First-principles data

hybrid DFT (HSE06) predicts that orthorhombic Al6Mn (+3.6% shear, axes [001] and [100]) has a calculated energy gap of 0.0 eV. Experiment gives unstrained Al6Mn (Cmcm) a band gap of 0 eV (metallic, no gap).
hybrid DFT (HSE06) gives Be3MgSe4 (space group P-43m) (+3% equibiaxial strain in (001)) a conduction-band effective mass of 0.43 m₀.
optPBE-vdW gives Ga2AuAgLa (space group P4/nmm) a formation energy of -0.5 eV atom⁻¹.
AM05 predicts that HfPd8 (space group I4/mmm) has a formation energy of -0.5 eV atom⁻¹.
MACE-MPA-0 (machine-learned potential) gives Al6Ba4O12S (space group I-43m) a V/N of 19 Å^3/atom.
r²SCAN+D3(BJ) gives Au2GeSe3 (space group Cmc2_1) (+1.5% equibiaxial strain in (100)) a reciprocal of the direction-averaged inverse hole effective mass of 0.782 m₀, a total energy per atom referenced to zero strain of 1.573 meV atom⁻¹ and a mean in-plane stress σ_∥ (positive = tensile) of 0.688 GPa.
DFT (r2SCAN) gives Co4RhRuSc2C2 (space group I4/mmm) a V/N of 12 Å^3/atom.
PET-OMat-S (machine-learned potential) gives Pt3Pd2Co2 (space group Imm2) a V/N of 14 Å^3/atom.
DFT (r2SCAN) predicts that Cr3CP (space group Cmcm) (remark: doubtful: it includes the strain energy of another functional's geometry) has a formation energy of -0.1 eV atom⁻¹.
hybrid DFT (HSE06) predicts that C3H6CrN2O6 (space group P2_1/m) (biaxially strained by -2.25% in the (001) plane, cell otherwise fixed) (remark: doubtful) has a reciprocal of the direction-averaged inverse hole effective mass of 4.162 m₀.
GLLB-SC gives COSe (space group R3m) a reciprocal of the direction-averaged inverse hole effective mass of 2.941 m₀.
PET-OMat-S (machine-learned potential) gives Mn2C (space group Pnnm) a formation energy of -0.1 eV atom⁻¹.
PET-OMat-S (machine-learned potential) predicts that Ni2Pd5Sb (space group I4/mmm) (remark: without LO-TO splitting) has a highest-frequency Γ mode without LO–TO splitting of 222 cm-1.
PET-OMat-S (machine-learned potential) gives YSiGe (space group P6_3/mmc) an energy difference ΔE with respect to the P6/mmm ordered configuration of 15.90 meV atom⁻¹.
HSE06+D3 predicts that Si2H2Cl4 (space group P2_1/c) (remark: doubtful) has a reciprocal of the direction-averaged inverse hole effective mass of 5.987 m₀.
GW (G₀W₀@r²SCAN) gives SrSO (space group Imm2) a calculated energy gap of 3.5 eV.
r²SCAN-L gives LuB12 (lutetium dodecaboride) (space group Fm-3m) (in the unit cell of NpB12) a N(E) within ~0.4 eV of E_F of 0.076 states/eV per atom.
DFT (r2SCAN) predicts that Sc2SbSe (space group R-3m) has a V/N of 23 Å^3/atom.
hybrid DFT (HSE06) predicts that AlLaS3 (space group R-3c) (under uniaxial strain of +1.5% in the [1-100] direction) has a total energy per atom referenced to zero strain of 0.858 meV atom⁻¹ and a tension-positive uniaxial stress of 1.163 GPa.
DFT (r2SCAN) predicts that Ti4Mo3 (space group Cm) (-1% biaxial strain in the (010) plane) has a N(E) within ~0.2 eV of E_F of 1.085 states/eV per atom, a total energy per atom referenced to zero strain of 2.834 meV atom⁻¹ and a mean in-plane stress σ_∥ (positive = tensile) of -2.837 GPa.
CHGNet 0.3.0 (machine-learned potential) predicts that Cu4Ni3Ru (space group Cmm2) (+2.25% shear, axes [010] and [100]) has a total energy per atom referenced to zero strain of 1.565 meV atom⁻¹ and a τ of 1.888 GPa.
HISS predicts that FeMnYGe2 (space group I-4m2) has a N(E) within ~0.2 eV of E_F of 0.327 states/eV per atom, a spin polarisation in the vicinity of the Fermi level of -22.69 % and a largest local magnetic moment (spin contribution) of 3.774 Bohr magnetons.
DFT (r2SCAN) predicts that TiTe3Se (space group Ama2) (in the unit cell of HfTe3Se) has a calculated energy gap of 0.0 eV.
PET-OMat-S (machine-learned potential) predicts that Y2C3 (diyttrium tricarbide) (space group I-43d) (under uniaxial strain of -2% in the [110] direction) has a V/N of 14 Å^3/atom.